{"compound": "tetragonal Mg2CoSi2O7", "space_group": "P-421m", "method": "PBE+U", "average volume per atom [Å³/atom]": 12}
{"compound": "RuVO4", "space_group": "Cmmm", "system": "+3% biaxial strain in the (001) plane, other dimensions held", "method": "DFT-PBEsol", "mean density of states in a window of roughly ±0.2 eV centred on EF [states/eV per atom]": 0.585, "E_strain [meV/atom]": 32.56, "average in-plane stress (tensile positive) [GPa]": 16.56}
{"compound": "LaCuPS", "space_group": "P4/nmm", "method": "DFT-PBEsol", "mean density of states in a window of roughly ±0.2 eV centred on EF [states/eV per atom]": 0.223}
{"compound": "tetragonal BaNi2As2", "method": "DFT-PBEsol", "average volume per atom [Å³/atom]": 19}
{"compound": "monoclinic B2Nb2SO7", "space_group": "Cm", "method": "revTPSS", "calculated bandgap energy [eV]": 1.2}
{"compound": "Th2ZnN3", "space_group": "Immm", "method": "DFT-PBEsol", "average volume per atom [Å³/atom]": 15}
{"compound": "cubic Li6CdCl8", "space_group": "Fm-3m", "method": "DFT-PBEsol", "conduction-band effective mass [m₀]": 0.45}
{"compound": "InGa2P2As", "space_group": "I-4m2", "method": "PET-OMAD-S (machine-learned potential)", "elastic stiffness coefficient c44 [GPa]": 45.12}
{"compound": "B1 LuS", "method": "DFT-PBEsol", "elastic stiffness coefficient c44 [GPa]": 22.27, "ν (Hill average)": 0.308, "polycrystalline P-wave velocity [km/s]": 4.433, "S-wave velocity of the polycrystalline material [km/s]": 2.334, "elastic-constant Debye temperature TD [K]": 292.7}
{"compound": "trigonal ordered Ge0.625Si0.375", "space_group": "P3m1", "system": "P = 4 GPa", "method": "DFT-PBE", "average volume per atom [Å³/atom]": 21}
{"compound": "wurtzite AlN", "space_group": "P63mc", "system": "uniaxially strained by +1.5% along [11-20]", "method": "MEAM (force field)", "E_strain [meV/atom]": 1.083, "uniaxial stress (tension positive) [GPa]": 1.782}
{"compound": "Tl3AsS3", "space_group": "R3m", "method": "B3LYP", "calculated bandgap energy [eV]": 1.9}
{"compound": "orthorhombic LaBO3", "space_group": "Pnma", "system": "P = 1.5 GPa", "method": "SevenNet-0 (machine-learned potential)", "min. optical phonon freq. at Γ (imag. as negative) [cm⁻¹]": 86.69}
{"compound": "Mg3Al2N4", "space_group": "C2/c", "method": "r2SCAN0", "calculated bandgap energy [eV]": 5.3}
{"compound": "orthorhombic ZrTaNbN3", "space_group": "Amm2", "system": "uniaxially strained by +0.75% along [100]", "method": "DFT-PBE", "mean density of states in a window of roughly ±0.4 eV centred on EF [states/eV per atom]": 0.323}
{"compound": "MoSSe", "space_group": "P-3m1", "method": "DFT (LDA)", "average volume per atom [Å³/atom]": 18}
{"compound": "InGaAl2O6", "space_group": "R3", "method": "HSE06@PBE", "calculated bandgap energy [eV]": 5.0}
{"compound": "rhombohedral ZnTiCSe", "space_group": "R3m", "method": "DFT-r2SCAN", "conduction-band effective mass [m₀]": 0.96}
{"compound": "trigonal HgSiNSb", "space_group": "P3m1", "method": "DFT-PBE", "average volume per atom [Å³/atom]": 22}
{"compound": "cubic LiSrTiH6", "space_group": "F-43m", "method": "DFT-r2SCAN", "maximum local spin moment [Bohr magnetons]": 0.792}
{"compound": "trigonal Cd2HgTe3", "space_group": "P3m1", "method": "Stillinger-Weber (force field)", "compression modulus [GPa]": 43}
{"compound": "CoCrS2I2", "system": "two-dimensional crystal", "method": "DFT-PBEsol", "total magnetic moment per atom [Bohr magnetons per atom]": 0.5}
{"compound": "hexagonal BiNbC2", "space_group": "P63mc", "system": "P = 1 GPa", "method": "DFT (LDA)", "calculated bandgap energy [eV]": 0.3}
{"compound": "orthorhombic In2NP", "space_group": "Pmc21", "system": "uniaxially strained by +2% along [100]", "method": "SevenNet-l3i5+D3(BJ) (machine-learned potential)", "E_strain [meV/atom]": 1.707, "uniaxial stress (tension positive) [GPa]": 1.377}